Computed values

GaAlN2 (C222), Hg substituting for Al, under -0.5% of biaxial strain in the (110) plane ({100} on the underlying cubic axes), 1 in 8 / DFT-PBE / cell spin magnetic moment: 0.920 μ_B / largest atomic spin magnetic moment: 0.104 μ_B
hexagonal ordered Sn₁.₅Si₁.₅N₄ (P-6, #174), S_{N} (next to 3 Si), 1 of 16 replaced / DFT (LDA) (remark: doubtful) / cell spin magnetic moment: 0.000 μ_B / largest atomic spin magnetic moment: 0.000 μ_B
trigonal BiSbTe₂ (P3m1, #156), V_{Sb} (q = 0) (site 3 of 3), 36-site supercell / PBE+D3 (remark: doubtful: the moment doesn't fit the electron count, so bands are partly filled on this k-mesh) / cell spin magnetic moment: 1.205 μ_B / largest atomic spin magnetic moment: 0.195 μ_B
tetragonal SrLaAlO₄ (strontium lanthanum aluminate) (I4mm, #107), N_{O} (site 2 of 3), 1 of 20 replaced / PW91 / cell spin magnetic moment: 1 μ_B / largest atomic spin magnetic moment: 0.489 μ_B
rhombohedral MgZnGe₂O₆ (R3, #146), Al_{Ge} (site 1 of 2), 1 of 8 replaced / PBE+D3(BJ) / cell spin magnetic moment: 1 μ_B / largest atomic spin magnetic moment: 0.084 μ_B
MoSSe, Cl substituting for Se in a sheet, 25% Cl / WC (remark: doubtful) / cell spin magnetic moment: 0.280 μ_B / largest atomic spin magnetic moment: 0.075 μ_B
fluorite calcium fluoride, V_{Ca} (q = 0), 24-site supercell / PBE+D2 / cell spin magnetic moment: 2 μ_B / largest atomic spin magnetic moment: 0.181 μ_B
orthorhombic Li₃TaO₄ (lithium orthotantalate) (Pmn2₁, #31), Taᵢ (q = 0), 32-site supercell / DFT-PBE / cell spin magnetic moment: 1 μ_B / largest atomic spin magnetic moment: 0.630 μ_B
rhombohedral ordered Ga₀.₅Al₁.₅O₃ (R3, #146), V_{Al} (q = 0) (site 3 of 3), 40-site supercell / DFT (LDA) / cell spin magnetic moment: 3 μ_B / largest atomic spin magnetic moment: 0.330 μ_B
CdSnO3 (R32), In substituting for Sn, 1 in 6 / B3LYP (remark: doubtful) / cell spin magnetic moment: 0.000 μ_B / largest atomic spin magnetic moment: 0.125 μ_B
rock-salt tin telluride (Fm-3m, #225), Sn_{Te} (q = 0), 32-site supercell / DFT-r2SCAN (remark: doubtful: the moment doesn't fit the electron count, so bands are partly filled on this k-mesh) / cell spin magnetic moment: 0.506 μ_B / largest atomic spin magnetic moment: 0.088 μ_B
monoclinic Pb₄SnSe₃Te₂ (Cm, #8), Bi_{Te} (site 2 of 2), 1 of 6 replaced / BLYP (remark: doubtful: the moment doesn't fit the electron count, so bands are partly filled on this k-mesh) / cell spin magnetic moment: 0.567 μ_B / largest atomic spin magnetic moment: 0.092 μ_B
Hg3Te2Br2 (I213), Sb substituting for Te, 1 in 8 / DFT-PBE (remark: doubtful) / cell spin magnetic moment: 1 μ_B
monoclinic BaWO₄ (barium tungstate) (C2/c, #15), Cl_{O}, 1 of 16 replaced / DFT-r2SCAN / cell spin magnetic moment: 1.001 μ_B / largest atomic spin magnetic moment: 0.702 μ_B
monoclinic Fe₂TeSO₈F₂ (C2, #5), Mg_{Fe}, 1 of 4 replaced / r2SCAN+rVV10 / cell spin magnetic moment: 4 μ_B / largest atomic spin magnetic moment: 3.904 μ_B
monoclinic GeSiN₂O (P2₁, #4), Al_{Si}, 1 of 6 replaced / DFT-PBEsol / cell spin magnetic moment: 1 μ_B / largest atomic spin magnetic moment: 0.143 μ_B
GeBiScTe4, neutral Sc vacancy in a sheet, 28-atom cell / WC (remark: doubtful: the cell, or its vacuum, may be too small for this result) / cell spin magnetic moment: 1 μ_B / largest atomic spin magnetic moment: 0.490 μ_B
rhombohedral MgCdSn₂O₆ (R3, #146), V_{Sn} (q = 0) (site 1 of 2), 40-site supercell / DFT-r2SCAN / cell spin magnetic moment: 4 μ_B / largest atomic spin magnetic moment: 0.572 μ_B
HfWO5 (Pmma), neutral W vacancy, 28-atom cell / DFT-PBEsol / cell spin magnetic moment: 6 μ_B / largest atomic spin magnetic moment: 1.095 μ_B
monoclinic Mg₂GeSiN₄ (P2₁, #4), Ga_{Si}, 1 of 4 replaced / DFT-PBEsol / cell spin magnetic moment: 0.940 μ_B / largest atomic spin magnetic moment: 0.138 μ_B
orthorhombic Si₂N₂O (disilicon dinitride oxide) (Cmc2₁, #36), Bi_{Si}, 8.33% Bi-doped / DFT-PBE / cell spin magnetic moment: 1 μ_B / largest atomic spin magnetic moment: 0.177 μ_B
cubic Ge₃N₄ (germanium nitride) (I-43d, #220), V_{N} (q = 0), 28-site supercell / DFT-PBEsol (remark: doubtful) / cell spin magnetic moment: 0.926 μ_B
BN (P-6m2), O substituting for N (site 1 of 2), 1 in 18 / rev-vdW-DF2 (remark: doubtful: the moment doesn't fit the electron count, so bands are partly filled on this k-mesh) / cell spin magnetic moment: 0.874 μ_B / largest atomic spin magnetic moment: 0.068 μ_B
tetragonal ordered MgS₀.₅Se₀.₅ (I-4m2, #119), P_{S}, 1 of 8 replaced / DFT-PBE (remark: doubtful) / cell spin magnetic moment: 1.005 μ_B